DFT results

| crystal | space group | system | functional | mean atomic volume [Å^3/atom] |
|---|---|---|---|---|
| cubic Zr4CN3 | Pm-3m | -4.5% biaxial strain in the (001) plane | GGA-PBEsol | 11.2 |